Computed values

Formula  Space group  System  Functional  Remark  Result
LaNi2In  R-3m  (10-10) surface, 7.7 Å film  r2SCAN  -  average distance from each atom to its closest neighbor 2.576 Å; vertical distance between the film's topmost and bottommost nuclei 6.494 Å; minimum nearest-neighbour distance 2.390 Å
open-framework silicon (Si24)  Cmcm, orthorhombic  substitutional cobalt impurity (Co_Si) (site 1 of 3), substituted fraction x = 1/60  LDA  doubtful: it includes the strain energy of another functional's geometry  substitution energy 2.15 eV
Ba₂ZnSn  P2₁/m, monoclinic  (010) facet, 9.6 Å thick layer  HSE06  -  calculated band gap 0.31 eV
HfSnPtS₆  P3m1, trigonal  neutral platinum on the tin site (Pt_Sn), 36-atom host supercell, chemical potentials taken from the elemental phases  r²SCAN+D3(BJ)  -  formation energy 0.03 eV
V₆RhGa  Pm3̄, cubic  silver substitutional on rhodium (Ag_Rh), substituted fraction x = 1/4  HSE06  -  substitution energy 3.26 eV
BaMg₂Ag₄Zn  R3̄m, rhombohedral  neutral magnesium on the barium site (Mg_Ba), 32-atom host supercell, chemical potentials taken from the elemental phases  HSE06  doubtful: it includes the strain energy of another functional's geometry  formation energy 1.22 eV
ScGa₂CrO₆  R3, rhombohedral  -  PBEsol  -  formation enthalpy -2.32 eV atom⁻¹
FeCo₆Al₅  C2/m, monoclinic  gallium substitutional on aluminum (Ga_Al) (site 3 of 3), substituted fraction x = 1/15  PBEsol+DMFT  -  largest local d moment surviving at long times in the paramagnet 2.551 Bohr magnetons; largest instantaneous d-electron local moment 2.762 Bohr magnetons
tungsten diboride  R3̄m, rhombohedral  -  r²SCAN-L  -  density of electronic states g(E) within roughly 0.2 eV on either side of the Fermi level 0.132 states/eV per atom
TaRu₂Ge  -  film with its surfaces parallel to the (100) planes, around 8 Å in thickness, indices relative to the ordered structure's axes, outermost Ru exchanged for Os  LDA  -  E_vac − EF 4.85 eV
CuInGa3  P21/m  (010) surface, 3.9 Å film  r²SCAN+SOC  -  surface energy σ 0.68 J/m2
NbIr2Cu  I4/mmm  -  PBEsol  -  density of electronic states g(E) within roughly 0.2 eV on either side of the Fermi level 0.587 states/eV per atom; mean carrier speed at the Fermi energy 5.013 10⁵ m/s
InGa7P2As6  Cmm2  neutral As-on-Ga antisite (site 1 of 5), 32-atom cell, from the pure elements  PBEsol  -  formation energy 2.08 eV
NbWS₄  R3m, rhombohedral  neutral tungsten on the niobium site (W_Nb) (site 2 of 2), 36 atoms per supercell  optB88-vdW  -  density of electronic states g(E) within roughly 0.4 eV on either side of the Fermi level 0.338 states/eV per atom
Y₃Ru₂Zn  P4/mmm, tetragonal  (110) facet, 9.6 Å thick layer  r2SCAN  -  E_vac − EF 3.58 eV
BaMgAu₂Zn  I4̄m2, tetragonal  (100) facet, 4.3 Å thick layer  HSE06  doubtful: it includes the strain energy of another functional's geometry  surface energy σ 0.69 J/m2
Mg2MnIBr5  Cm  -  r²SCAN+rVV10  -  formation enthalpy -1.69 eV atom⁻¹
beta-MoGe2  I4/mmm  -  LDA (VWN)  -  density of electronic states g(E) within roughly 0.4 eV on either side of the Fermi level 0.265 states/eV per atom
WTi₂O₆  P3̄1m, trigonal  -  r2SCAN  -  density of electronic states g(E) within roughly 0.2 eV on either side of the Fermi level 0.342 states/eV per atom; spin polarization P close to the Fermi level 90.70 %; highest spin magnetic moment among all atomic sites 0.652 Bohr magnetons
Rh₃Ga₂Al₂  R3̄m, rhombohedral  lead substitutional on aluminum (Pb_Al), substituted fraction x = 1/8  r2SCAN  -  substitution energy 2.69 eV
In3Ga2P5  Cm  -  PBEsol  -  a 6.975 Å; unit-cell edge length b 4.041 Å; unit-cell parameter c 16.65 Å; theoretical density 4.564 g/cm^3; average distance from each atom to its closest neighbor 2.427 Å; average distance between Ga and its 4 nearest neighbours 2.413 Å
Al₂S₂Se  I4₁md, tetragonal  neutral vacant aluminum site (Va_Al), 40 atoms per supercell  rMS-RPBEl  -  net μ_spin per cell 1 Bohr magnetons; highest spin magnetic moment among all atomic sites 0.295 Bohr magnetons
Ba6Ni2S7O  C2  -  PBEsol+U  -  highest spin magnetic moment among all atomic sites 1.376 Bohr magnetons
MgZrZn2  P4/mmm  (110) surface, 6.5 Å film  r2SCAN  -  E_vac − EF 3.79 eV